Simulation summary

* Mg4Pt5Cu (110) surface (space group P4/mmm), film thickness 8.3 Å: r²SCAN mean NN distance 2.645 Å, z_max − z_min of the slab's atomic positions 6.664 Å, shortest interatomic contact 2.538 Å
* Sr2IrGe (space group Amm2): GGA-PBEsol cell volume per atom 27.2 Å³ per atom
* Cr2InCl6 (space group P-31m), (11-20) surface, 6.2 Å film: HSE CBM depth below vacuum 5.50 eV
* La2Sc4Ge3O2 (101) surface (space group I4/mmm), film thickness 4.2 Å: r²SCAN theoretical band gap Eg 0.00 eV
* HfAuAg (space group P4/nmm), neutral Va_Ag, 24-atom simulation cell: r²SCAN mean outward relaxation of the nearest neighbours around the defect -0.078 Å, maximum host-atom displacement Δr_max 0.176 Å
* InGaAl2N4 (space group I-42m): HSE length of lattice vector a 4.561 Å, c-axis lattice parameter 9.042 Å
* indium(II) telluride (InTe) (space group C2/m), neutral Va_Te (site 2 of 3), In-rich limit, 36-atom supercell: rVV10 formation enthalpy 1.20 eV
* CuPbAsS3 (space group Pmn21), neutral As-on-S antisite (site 4 of 4), 24-atom cell: r²SCAN total spin magnetic moment of the cell 0.927 μ_B, maximum site-projected spin moment 0.209 μ_B
* CoPt2Cu (space group P4/mmm): LDA net magnetic moment μ 0.62 μ_B/atom
* In4GaP3Sb2 (space group F222), Se_Sb, on 1 of 6 sublattice sites: r²SCAN substitution energy -0.43 eV
* Ge4SiC (space group I-4m2), neutral Si_i, 30-atom simulation cell: TPSS density of states within about 0.4 eV of the Fermi energy 0.071 states/eV per atom
* Sr2Pt5Ag5 (space group Pmmm), Cu substituting for Ag (12-fold site), 1 in 10: HSE density of states within about 0.4 eV of the Fermi energy 0.271 states/eV per atom
* Cu2SiS3, (010) film, about 11 Å thick (on the ordered crystal's own axes), with Te for the outermost S: GGA-PBEsol density of states within about 0.2 eV of the Fermi energy 0.165 states/eV per atom
* La5In3 (space group I4/mcm): GGA-PBEsol incompressibility 45 GPa
* WMo9Ge6 (space group C2), vanadium-for-Mo substitution (6-fold site), on 1 of 18 sublattice sites: HSE substitution energy -0.97 eV
* indium monobismuthide (InBi), (010) surface slab, ~8 Å thick, indexed on the ordered crystal's axes, outermost In replaced by Ga: GGA-PBEsol mean NN distance 3.071 Å, thickness excluding van der Waals radii 5.357 Å, substituent–host nearest-neighbor distance in the film 3.030 Å
* ZrCd (110) surface (space group P4/nmm), film thickness 4.3 Å: HSE density of states within about 0.2 eV of the Fermi energy 0.902 states/eV per atom
* Zr5TaZn4 (space group P4/mmm): r²SCAN-L density of states within about 0.4 eV of the Fermi energy 0.776 states/eV per atom
* TiPt4, (001) film, about 14 Å thick (on the ordered crystal's own axes), with Ir for the outermost Pt: r²SCAN density of states within about 0.2 eV of the Fermi energy 0.797 states/eV per atom
* In2GaAl2As5 (010) surface (space group Imm2), film thickness 8.3 Å: GGA-PBEsol theoretical band gap Eg 0.94 eV
* Cs4HCl2Br (space group P2/m): DD-RSH-CAM theoretical widest gap in the density of states around EF 6.189 eV, theoretical energy separation between the highest filled and lowest empty states 6.189 eV
* Sr2MnGe2O7 (space group P-42_1m), N_O (site 2 of 3), on 1 of 28 sublattice sites: r²SCAN+rVV10 (remark: doubtful: it includes the strain energy of another functional's geometry) substitution energy 4.63 eV
* Ti2CrCoPt2Al2 (space group P-4m2), neutral Co-on-Ti antisite, 32-atom cell: GGA-PBEsol density of states within about 0.4 eV of the Fermi energy 0.685 states/eV per atom, spin polarization around the Fermi energy -0.08 %, total spin magnetic moment of the cell 5.062 μ_B, maximum site-projected spin moment 1.234 μ_B
* Cu8LiZn5 (space group C2/m): GGA-PBEsol cell volume per atom 12.1 Å³ per atom